Computed values

Calculations on a chromium atom occupying a silicon lattice site (CrSi) in cubic trimanganese silicide in No. 225 (1-in-8 replacement) with SevenNet-l3i5 (machine-learned potential) (remark: doubtful: the cells may differ in a second way, such as a distortion that only some of them made, so their differences needn't come from the stated change) yield a substitution energy of 1.23 eV. With HISS, we obtain for the (010) surface of Zr2Ta2MoC5 in Imm2 (6.8 Å film) a density of states within about 0.2 eV of the Fermi level of 0.221 states/eV per atom. Calculations on In12Ga12PN19As4 in P3m1 with PBEsol yield a calculated gap between filled and empty levels of 0.000 eV. Calculations on a niobium atom occupying a scandium lattice site (NbSc) in thortveitite-type scandium disilicate (1-in-6 replacement) with HSE06 (remark: doubtful: it includes the strain energy of another functional's geometry) yield a substitution energy of 4.67 eV. With PBEsol, we obtain for the (110) surface of tetragonal Ti3TaRu4 in No. 123 (film 10.9 angstroms in thickness) a surface energy of 2.70 J/m². Calculations on Ge5Si3C6 in Cm with HSE06 yield a density of states within about 0.4 eV of the Fermi level of 0.070 states/eV per atom. With HSE06+D3, we obtain for a sheet of PbZnSeTe in P3m1 (1 layer) a mean electron mass of 0.23 electron masses. With HSE06, we obtain for the (100) surface of tetragonal Cs2IrCl4Br2 in No. 139 (film 3.7 angstroms in thickness) (remark: doubtful: the cells may be in different spin or electronic states, so their differences needn't come from the stated change) an ionization potential of 6.94 eV. Calculations on a neutral vanadium vacancy (Vac_V) (16-fold site) in hexagonal V5Cr in No. 194 (periodic cell with 36 atoms) with r²SCAN yield a mean outward shift of the defect site's first shell of neighbours of 0.025 Å and a largest shift of a host atom of 0.121 Å. Calculations on the (110) surface of monoclinic BaCu4P2 in No. 12 (film 7.6 angstroms in thickness) with HSE06 (remark: doubtful: it includes the strain energy of another functional's geometry) yield a surface energy of 0.74 J/m². Calculations on the (110) surface of tetragonal Hf2AgCu in No. 99 (film 9.4 angstroms in thickness) with HSE06 yield a calculated band gap of 0.00 eV. With r2SCAN+SOC, we obtain for the (11-20) surface of rhombohedral LaIrAs2 in No. 166 (film 6.1 angstroms in thickness) a density of states within about 0.2 eV of the Fermi level of 0.584 states/eV per atom. Calculations on the (11-20) surface of rhombohedral CaAu2Al in No. 166 (film 8.9 angstroms in thickness) with r²SCAN yield a surface energy of 1.03 J/m². Calculations on a neutral carbon self-interstitial (C_i) in hexagonal Ti2CSi in No. 194 (periodic cell with 32 atoms) with r²SCAN yield a largest shift of a host atom of 0.098 Å. Calculations on Co substituting for Si (6-fold site) in BaSi4O9 in P-6c2 (1 in 8) with PBEsol+SOC yield a net spin moment of the cell of 0.997 μB, a largest spin moment on one atom of 0.727 μB and a largest orbital moment on one atom, in size of 0.431 μB. Calculations on the (100) surface of InAl2NP2 in Imm2 (5.6 Å film) with HSE06 yield an ionization potential of 5.90 eV. With HSE06, we obtain for a silver atom occupying a silicon lattice site (AgSi) in orthorhombic MgCu2SiSe4 in No. 31 (1-in-4 replacement) (remark: doubtful: it includes the strain energy of another functional's geometry) a substitution energy of 3.73 eV. With r²SCAN, we obtain for a silicon atom occupying an arsenic lattice site (SiAs) in tetragonal SrIr2As2 in No. 139 (1-in-10 replacement) a substitution energy of -0.54 eV. With LDA, we obtain for the (0001) surface of rhombohedral MnPt2Al4 in No. 166 (film 13.5 angstroms in thickness) a density of states within about 0.2 eV of the Fermi level of 0.709 states/eV per atom, a spin polarisation near the Fermi level of -72.46 % and a largest spin moment on one atom of 1.839 μB. With r²SCAN, we obtain for triclinic NaCaNi4In4 in No. 2 an energy of formation of -0.15 eV per atom. Calculations on the (100) surface of tetragonal K4AgCl5 in No. 79 (film 19.1 angstroms in thickness) with N12-SX yield an ionization potential of 5.92 eV. With AM05, we obtain for a cobalt atom occupying a gallium lattice site (CoGa) in hexagonal Mn3Ga (1-in-6 replacement) (remark: not the ground state) a density of states within about 0.4 eV of the Fermi level of 1.151 states/eV per atom, a spin polarisation near the Fermi level of -23.38 %, a net spin moment of the cell of 61.27 μB and a largest spin moment on one atom of 3.283 μB. With HSE06, we obtain for CsTl3K4S4 in Pm (remark: doubtful: it includes the strain energy of another functional's geometry) an energy of formation of -0.82 eV per atom. Calculations on a neutral H interstitial in Nb10Ga3Sn3 in P1 (32-atom cell, from the pure elements) with optB88-vdW (remark: doubtful: it includes the strain energy of another functional's geometry) yield a defect formation energy of -0.30 eV.